Simulation summary

At the r²SCAN level, a Ga atom (bonded to 5 O; 3.94 Å from the defect) at interstitial H (charge -1; as H on metal; nearest metals Zn at 1.7 Å, In at 2.0 Å, In at 2.6 Å, Zn at 3.0 Å and Ga at 3.1 Å) in amorphous multicomponent oxide with In, Ga and Zn cations in a mole ratio of 1:2:1 (remark: not checked against measurements; a learned potential made the glass; usually not the lowest form at this charge; without the cell's charged background, about 0.2 eV higher per unit of positive charge; with the core hole its sign may differ) shows an initial-state Ga 1s core-level shift (CLS) from the mean Ga binding energy in the defect-free film of 0.03 eV and a Ga 1s binding energy shift without final-state effects, relative to the same atom in the absence of the defect of -0.08 eV.
According to rev-vdW-DF2, cyclic C(CH$_{2}$CH$_{3}$)CH$_{2}$CH$_{2}$CH$_{2}$CH adsorbed on the Mo(110) surface (remark: this method missed its lab check on binding energies) has a ΔG$_{ads}$ (harmonic approximation, 200 °C, 10 Pa) of -0.38 eV, a ΔG$_{ads}$ (harmonic approximation, 300 °C, 10 Pa) of -0.09 eV and a ΔG$_{ads}$ (harmonic approximation, 400 °C, 10 Pa) of 0.21 eV.
According to HSE06 on r2SCAN+rVV10 geometries, the (10-10)-oriented 180° domain wall in Al$_{0.954}$B$_{0.046}$N with the wurtzite structure (zigzag-type IDB*, one random solid-solution snapshot, N = 216 sites) (remark: not checked against measurements) has a domain wall formation energy per unit area of 235 mJ/m² and a mean ΔE$_{DW}$,mig (flat wall, single step) of 526 mJ/m².
According to optB88-vdW on rev-vdW-DF2 geometries, an ordered monolayer of the phosphonic acid C12H27O3P (R-PO(OH)2 → RPO3* + H2, R = dodecyl) on unmodified gold (111) (2-molecule cell, 3.92 molecules/nm²) (remark: not checked against measurements; noisy by about 0.05 eV; without the herringbone reconstruction) has a work function of the bare surface of 5.51 eV.